Computed values

SevenNet-l3i5 (machine-learned potential) predicts that the (100) facet of Co-Ni-Cu compound Co2NiCu (No. 139) (6.9 Å film) has a surface energy per unit area of 2.19 J/m2.
MACE-MPA-0 (machine-learned potential) gives magnesium zinc oxide (Mg4Zn3O7) (No. 166) a bulk modulus B_0 of 162 GPa.
GGA-PBEsol predicts that V substituting for Mo in W4Mo (R-3m) (1 in 7) has an electronic DOS in a window of about ±0.4 eV centered on the Fermi energy of 0.504 states/eV per atom.
LDA gives tungsten hafnium oxide (WHfO4) (No. 113) (remark: doubtful: it includes the strain energy of another functional's geometry) an E_f of -2.95 eV per atom.